Computed values

r²SCAN ΔSCF on r²SCAN+rVV10 geometries run on amorphous InGaZnO4 surface at a coverage of 6.9 OH per nm², surface Zn atom (bonded to 3 O, and to O of the adsorbate; 0.8 Å below the adsorbate-free surface's top heavy atom) beside intact adsorbed MoO2Cl2, coverage 0.86 per nm² (remark: its lab check passed, but had no case like this; one small patch, and a learned potential made the glass; the surface is metastable, as it has a lower form; partly dissociated, with a bond stretched by over 18%; at best metastable, as a reacted form is lower; a bond of the surface opens) finished: Zn 2p3/2 relative binding energy (substrate line set to zero) = 0.26 eV, Zn 2p3/2 XPS shift due to initial-state effects, measured from the substrate's own peak = -0.05 eV, final-state (screening) contribution to the Zn 2p3/2 binding energy shift from the substrate line = 0.31 eV
r²SCAN ΔSCF on r²SCAN+rVV10 geometries run on bare wurtzite ZnO(10-10), surface Zn atom (bonded to 2 O, and to 2 Cl of the adsorbate; 0.2 Å above the adsorbate-free surface's top heavy atom) beside the adsorbed product of the step MoO2Cl* → MoO2* + Cl* (earlier: MoO2Cl2 dissociates at its bond to Cl), coverage 0.75 per nm² (remark: its lab check passed, but had no case like this; the product may have lower forms) finished: Zn 2p3/2 relative binding energy (substrate line set to zero) = 1.06 eV, Zn 2p3/2 XPS shift due to initial-state effects, measured from the substrate's own peak = 0.91 eV, final-state (screening) contribution to the Zn 2p3/2 binding energy shift from the substrate line = 0.15 eV